First-principles data

Within scalar-relativistic LDA, a pair of neutral B and Sn atoms in vacuum (most stable electronic state found, E = 0 for the dissociated atoms) (remark: not checked against measurements) is found to have an interaction energy (0.9 Å apart) of 69.95 eV, an interaction energy (1 Å apart) of 44.79 eV, an interaction energy (1.1 Å apart) of 28.83 eV, an interaction energy (1.2 Å apart) of 18.22 eV, an interaction energy (1.3 Å apart) of 10.95 eV and an interaction energy (1.4 Å apart) of 5.928 eV.

Within scalar-relativistic Hartree-Fock, a pair of neutral V and La atoms in vacuum (most stable electronic state found, E = 0 for the dissociated atoms) (remark: not checked against measurements) is found to have an interaction energy (1.3 Å apart) of 48.58 eV, an interaction energy (1.4 Å apart) of 32.87 eV, an interaction energy (1.5 Å apart) of 22.58 eV, an interaction energy (1.6 Å apart) of 15.77 eV, an interaction energy (1.8 Å apart) of 7.729 eV and an interaction energy (2 Å apart) of 4.016 eV.

a pair of neutral Sr and Tl atoms in vacuum (most stable electronic state found, E = 0 for the dissociated atoms) was studied in scalar-relativistic r2SCAN (remark: not checked against measurements; lacks spin-orbit coupling, which matters here), where its interaction energy (1.1 Å apart) equals 178.8 eV, its interaction energy (1.2 Å apart) equals 119.3 eV, its interaction energy (1.3 Å apart) equals 81.16 eV, its interaction energy (1.4 Å apart) equals 56.03 eV, its interaction energy (1.5 Å apart) equals 39.13 eV and its interaction energy (1.6 Å apart) equals 27.46 eV.

Within scalar-relativistic Hartree-Fock, a pair of neutral Au and Bi atoms in vacuum (most stable electronic state found, E = 0 for the dissociated atoms) (remark: not checked against measurements) is found to have an interaction energy (0.45 Å apart) of 8448.2 eV, an interaction energy (0.5 Å apart) of 5906.2 eV, an interaction energy (0.6 Å apart) of 3146.5 eV, an interaction energy (0.7 Å apart) of 1802.1 eV, an interaction energy (0.8 Å apart) of 1072.2 eV and an interaction energy (0.9 Å apart) of 659.8 eV.

a pair of neutral Ni and Ba atoms in vacuum (most stable electronic state found, E = 0 for the dissociated atoms) was studied in scalar-relativistic PBE0 (remark: not checked against measurements), where its interaction energy (0.7 Å apart) equals 707.5 eV, its interaction energy (0.8 Å apart) equals 419.1 eV, its interaction energy (0.9 Å apart) equals 247.8 eV, its interaction energy (1 Å apart) equals 147.9 eV, its interaction energy (1.1 Å apart) equals 89.67 eV and its interaction energy (1.2 Å apart) equals 54.98 eV.

an isolated pair of neutral Be and Re atoms (lowest electronic state found, relative to the separate atoms) was studied in scalar-relativistic MP2 (remark: not checked against measurements), where its interaction energy (0.15 Å apart) equals 8808.8 eV, its interaction energy (0.2 Å apart) equals 4850.4 eV, its interaction energy (0.25 Å apart) equals 2947.6 eV, its interaction energy (0.3 Å apart) equals 1925.8 eV, its interaction energy (0.35 Å apart) equals 1312.6 eV and its interaction energy (0.4 Å apart) equals 916.9 eV.

a pair of neutral V and Sb atoms in vacuum (most stable electronic state found, E = 0 for the dissociated atoms) was studied in scalar-relativistic ωB97M-V (remark: not checked against measurements), where its interaction energy (0.6 Å apart) equals 1061.7 eV, its interaction energy (0.7 Å apart) equals 613.7 eV, its interaction energy (0.8 Å apart) equals 380.4 eV, its interaction energy (0.9 Å apart) equals 248.7 eV, its interaction energy (1 Å apart) equals 166.4 eV and its interaction energy (1.1 Å apart) equals 111.4 eV.

Within scalar-relativistic PBE0, a pair of neutral Cl and K atoms in vacuum (most stable electronic state found, E = 0 for the dissociated atoms) (remark: not checked against measurements) is found to have an interaction energy (1.6 Å apart) of 8.570 eV, an interaction energy (1.8 Å apart) of 2.022 eV, an interaction energy (2 Å apart) of -1.520 eV and an interaction energy (2.2 Å apart) of -3.280 eV.

an isolated pair of neutral Cl and Fe atoms (lowest electronic state found, relative to the separate atoms) was studied in scalar-relativistic PBE0 (remark: not checked against measurements), where its interaction energy (1.1 Å apart) equals 38.61 eV, its interaction energy (1.2 Å apart) equals 23.84 eV, its interaction energy (1.3 Å apart) equals 14.11 eV, its interaction energy (1.4 Å apart) equals 7.575 eV, its interaction energy (1.5 Å apart) equals 3.221 eV and its interaction energy (1.6 Å apart) equals 0.373 eV.

Within scalar-relativistic Hartree-Fock, a pair of neutral Br and W atoms in vacuum (most stable electronic state found, E = 0 for the dissociated atoms) (remark: not checked against measurements; lacks spin-orbit coupling, which matters here) is found to have an interaction energy (1.8 Å apart) of 5.519 eV, an interaction energy (2 Å apart) of 0.447 eV and an interaction energy (2.2 Å apart) of -1.697 eV.

Within scalar-relativistic PBE0, an isolated neutral S–S atom pair (most stable electronic state found, E = 0 for the dissociated atoms) (remark: not checked against measurements) is found to have an interaction energy (1 Å apart) of 69.61 eV, an interaction energy (1.1 Å apart) of 42.42 eV, an interaction energy (1.2 Å apart) of 24.09 eV, an interaction energy (1.3 Å apart) of 12.22 eV, an interaction energy (1.4 Å apart) of 4.759 eV and an interaction energy (1.5 Å apart) of 0.210 eV.

Within scalar-relativistic r2SCAN, an isolated pair of neutral K and Tl atoms (lowest electronic state found, relative to the separate atoms) (remark: not checked against measurements; lacks spin-orbit coupling, which matters here) is found to have an interaction energy (1 Å apart) of 178.7 eV, an interaction energy (1.1 Å apart) of 119.7 eV, an interaction energy (1.2 Å apart) of 81.53 eV, an interaction energy (1.3 Å apart) of 56.19 eV, an interaction energy (1.4 Å apart) of 39.07 eV and an interaction energy (1.5 Å apart) of 27.38 eV.

a pair of neutral Mo and Au atoms in vacuum (most stable electronic state found, E = 0 for the dissociated atoms) was studied in scalar-relativistic Hartree-Fock (remark: not checked against measurements), where its interaction energy (2.4 Å apart) equals 0.073 eV.

Within scalar-relativistic PBE0, a pair of neutral Pd and Pb atoms in vacuum (most stable electronic state found, E = 0 for the dissociated atoms) (remark: not checked against measurements; lacks spin-orbit coupling, which matters here) is found to have an interaction energy (2 Å apart) of 0.953 eV, an interaction energy (2.2 Å apart) of -1.372 eV and an interaction energy (2.4 Å apart) of -2.000 eV.

Within scalar-relativistic CCSD(T), a pair of neutral N and Au atoms in vacuum (most stable electronic state found, E = 0 for the dissociated atoms) (remark: not checked against measurements) is found to have an interaction energy (1.8 Å apart) of -1.505 eV.

a pair of neutral Se and La atoms in vacuum (most stable electronic state found, E = 0 for the dissociated atoms) was studied in scalar-relativistic PBE0 (remark: not checked against measurements), where its interaction energy (2.2 Å apart) equals -4.336 eV.